rev-vdW-DF2 gives the reaction Ru(cyclo[CH2CHCHCHCHCH])(PhEt)* → Ru(PhEt)* + cyclo[CH2CHCHCHCHCH]* on Ru(10-11) (PhEt: ethylbenzene) (remark: this method puts whole depositions too far uphill; an adsorbate's ring lies on the surface, and has nearly left its metal) a reaction energy at infinite separation of the adsorbed species of -0.15 eV.
r²SCAN+rVV10 gives a Cl atom (bonded to Ta, and to Ta of the surface; one of 4 alike) of intact adsorbed TaCl5 on distorted form of the adsorbate-free c-TaN(100) surface (surface coverage 0.65 nm⁻²) (remark: the thin slab distorts; the surface is metastable, as it has a lower form) a d(Cl–Ta) of 2.51 Å, a chlorine–tantalum bond distance to the surface of 2.48 Å and a z coordinate relative to the highest non-hydrogen atom of the slab without adsorbate of 1.8 Å.
optB88-vdW//rev-vdW-DF2 predicts that oxygen loss from adsorbed HCHO (HCHO* → CH2* + O*) on the Si/Ti-terminated C54-TiSi2(131) slab with bulk axes a < b < c (remark: not checked against measurements) has a reaction energy at infinite separation of the adsorbed species of -1.55 eV.
r²SCAN+rVV10//rev-vdW-DF2 gives SiHCl3 adsorbed on Si-terminated Mo3Si(110) precovered with 16.3 O per nm² (1.35 nm² cell) (remark: the same calculation in rev-vdW-DF2 missed its lab check on clean surfaces; the surface itself rearranges; the layer rearranges into a lower form than its reference; the search may have missed a lower arrangement of the layer; may include a further rebuilding of the surface) a ΔE_ads (negative for stable adsorption) of -0.46 eV.
r²SCAN-D4//ωB97X-D3(BJ) predicts that the gas-phase oxidative addition NbHCp2 + H2O → NbH2Cp2(OH) (remark: the same calculation in ωB97M-V missed its lab check on transition metals' reaction enthalpies) has a heat of reaction ΔH at 298 K of -94.8 kJ mol⁻¹.
DFT (r2SCAN) predicts that an O atom (bonded to 1 In, 1 Ga and 2 Zn; 2.62 Å from the defect) at interstitial H (charge -1; as H on metal; nearest metals Zn at 1.6 Å, Zn at 1.7 Å, Zn at 2.8 Å, Zn at 2.8 Å and Ga at 3.0 Å) in amorphous indium gallium zinc oxide with an atomic ratio of In:Ga:Zn = 2:1:3 (remark: not checked against measurements; a learned potential made the glass; usually not the lowest form at this charge; without the cell's charged background, about 0.2 eV higher per unit of positive charge; with the core hole its sign may differ) has an initial-state O 1s core-level binding energy shift relative to the O average in the defect-free film of 0.04 eV and an initial-state O 1s core-level binding energy shift relative to the same atom in the defect-free structure of -0.28 eV.
DFT (r2SCAN) predicts that V_O near the a-Al2O3/a-InGaZnO4 interface (2.0 Å from interface 1 on the amorphous Al2O3 side) (remark: one site in one model; one charge is only metastable; the defect moves or rebonds away from this site; a lower structure may be missing; the same calculation in HSE06 missed its lab check) has a (+2/+1) charge transition level above the VBM of amorphous InGaZnO4 of 3.66 eV and a (+2/0) charge transition level above the VBM of amorphous InGaZnO4 of 2.61 eV.
DFT (r2SCAN) predicts that the vacancy-vacancy pair (VO–VO) in cubic O3Y2 [Ia-3, no. 206] (charge 0, atom: Y with 4 O at 2.26 to 2.29 Å, 2.3 Å from the defect) (remark: leaves out electrons in basins with no nucleus) has a ground-state Bader charge of Y of 1.68 e and an Y Bader charge variation ΔQ with respect to the perfect lattice of -0.52 e.
DD-PBE0 predicts that chlorine interstitial (Cl_i) in amorphous In-Ga oxide with In:Ga = 3:1 (at a site where it is a chloride anion at net charge -1, Cl bound to In neighbors at 2.56 and 2.60 Å, electron chemical potential at the CBM, μ_Cl = ½μ(Cl2)) (remark: a learned potential made the glass; not checked against measurements; one site in one model) has an energy of formation for charge state -1 of -0.34 eV.
DFT (r2SCAN) predicts that Pd migration by the interstitial mechanism in CuAu-I ordered InGaAs2 [P-4m2] (an ordered alloy, path: the lowest for long-range travel within one plane, charge 0) (remark: a rival form or path lies close; it may have changed its form; not checked against measurements) has a diffusion barrier at +2% equibiaxial strain in the (001) plane of 0.162 eV.
hybrid DFT (HSE06) predicts that a Cd substitutional on Mg (CdMg) in periclase (MgO) (spin magnetic moments of 1 and 0 μB in charge states +1 and 0, respectively) has a (+/0) thermodynamic transition level above the valence band edge of 0.30 eV and a (+/0) thermodynamic transition level below the conduction band edge of 6.24 eV.
DFT (r2SCAN) predicts that Zr substituting for Al at the Σ5 (210)[001] symmetric tilt grain boundary in CsCl-type NiAl (one Zr atom per 0.37 nm² of GB area, tension normal to the GB at 0 K, lateral lattice parameters fixed, 88-site bicrystal, minimum width 5.7 Å, GB spacing 14 Å) has a mean lateral stress at the highest normal stress, tension positive of 10.7 GPa and a shear traction on the boundary plane at the peak normal stress of 0.0 GPa.
HSE06 ΔSCF on r²SCAN geometries predicts that the Ge-Li pair (GeAl–LiAl) in wurtzite AlN [P6_3mc, no. 186] (charge -1, atom: N with 1 Ge at 1.82 Å, 2 Al at 1.85 Å and 1 Li at 2.06 Å, 1.8 Å from the defect) (remark: such values missed their lab check) has a ΔBE(N 1s) vs. defect-free bulk of -0.71 eV.
DFT (PBEsol) predicts that interstitial Cu (Cu(i)) diffusion in zircon (O4SiZr) (path: the lowest for long-range travel along one line, charge +2) (remark: the supercell may bias an open shell's anisotropy; not checked against measurements) has a strain derivative of the migration barrier for biaxial strain in the (001) plane (tensile positive) of -20 meV/% and a strain coefficient of the migration energy under uniaxial tension along [100] of -9 meV/%.
r²SCAN+rVV10 predicts that the ligand transfer F* + In(CH3)3 → CH3* + InF(CH3)2, which hands CH3 to a top Al atom (originally bonded to 5 F) on α-AlF3(01-12) at its fivefold site (1.92 nm² cell) has a ZPE correction to the activation energy from the adsorbed state of -0.03 eV, a zero-point energy correction to the transition-state energy, relative to the separated reactants of 0.02 eV, a zero-point correction to the adsorption energy before reaction of 0.05 eV and a zero-point vibrational energy correction to the overall reaction energy, separated reactants to separated products of -0.01 eV.
detailed balance with unit sticking on r²SCAN+rVV10//rev-vdW-DF2 predicts that Al(Me-amd)(C2H5)2 adsorbed on Al/Co-terminated CoAl(110) (Me-amd: N,N'-dimethylacetamidinate) (remark: the same calculation in rev-vdW-DF2 missed its lab check on binding energies; the slab's lower magnetic state isn't used) has a log10(k_des/s⁻¹) at 200 °C of -2.0 and a log10(k_des/s⁻¹) at 300 °C of 2.0.